First-principles data

| crystal | space group | method | energy of mixing from Cu2CdGeTe4 and Ag2CdGeTe4 in the I-42m structure [meV/atom] |
|---|---|---|---|
| CuAgCdGeTe4 | I-4 | rev-vdW-DF2 | -1.403 |